Within r²SCAN, Ti4SbAs2P (P-3m1, No. 164) is found to have a bulk modulus B0 of 111 GPa. CsIOF4 (Pnma) was studied in r²SCAN, where its bulk modulus B0 equals 13 GPa. Within r²SCAN, 312 MAX phase Ti3GeC2 is found to have a bulk modulus B0 of 188 GPa. In the lab, it shows a bulk modulus of 179 GPa (anvil cell compression). Co2TeO6 (P42/mnm, No. 136) was studied in r²SCAN+U, where its bulk modulus B0 equals 244 GPa. Within r²SCAN+U, Bi2FeSbO8 (Cmmm, No. 65) is found to have a bulk modulus B0 of 164 GPa. Within r²SCAN, CaLa2TiO6 (P21/c, No. 14) is found to have a bulk modulus B0 of 150 GPa. LaMnF5 (C2/c, No. 15) was studied in r²SCAN+U, where its bulk modulus B0 equals 78 GPa. Sc6CN2 (C2/m, No. 12) was studied in r²SCAN, where its bulk modulus B0 equals 100 GPa. C9H10N4O4 (P-1, No. 2) was studied in r²SCAN+rVV10, where its bulk modulus B0 equals 14 GPa. Within r²SCAN, VWMo4 (Cmmm, No. 65) is found to have a bulk modulus B0 of 270 GPa. Within r²SCAN, NbRuAs (F-43m) is found to have a bulk modulus B0 of 198 GPa. Within r²SCAN, AmOBr (P4/nmm, No. 129) is found to have a bulk modulus B0 of 30 GPa.